First-principles data

Within HSE06, AgSb$_{3}$O$_{6}$ (P2/m) is found to have a calculated band-gap energy of 2.12 eV.

niobium monoselenide (P$\bar{6}$m2) was studied in HSE06, where its calculated band-gap energy equals 0.00 eV.

SrCuAlSi$_{2}$ (I$\bar{4}$m2) was studied in HSE12s, where its calculated band-gap energy equals 0.00 eV.

Within HSE06, ZrSnO$_{4}$ (C2/c) is found to have a calculated band-gap energy of 5.03 eV.

SrAgSb (P63/mmc) was studied in PBEsol, where its calculated band-gap energy equals 0.00 eV.

Within HSE06, BaPBiO$_{6}$ (P312) is found to have a calculated band-gap energy of 3.17 eV.

Ti$_{2}$TaMo$_{3}$ (P4mm) was studied in TM, where its calculated band-gap energy equals 0.00 eV.

3R-WS2 (R3m) (+1.2% biaxial strain in the (0001) plane) was studied in r2SCANh, where its calculated band-gap energy equals 1.55 eV. Measurements on unstrained WS2 (3R, R3m) find an optical gap of 2.07 eV.

Within r2SCAN+rVV10, Mn$_{4}$Rh$_{4}$BiSb$_{3}$ (P$\bar{4}$3m) is found to have a calculated band-gap energy of 0.00 eV.

Within r2SCAN+D4, InGaCdO$_{4}$ (Imma) (lattice fixed to that of InGaZnO$_{4}$) is found to have a calculated band-gap energy of 2.15 eV.

TiAg2Au (I4/mmm) was studied in HSEsol, where its calculated band-gap energy equals 0.00 eV.

LaYRhCu (Amm2) was studied in HISS, where its calculated band-gap energy equals 0.00 eV.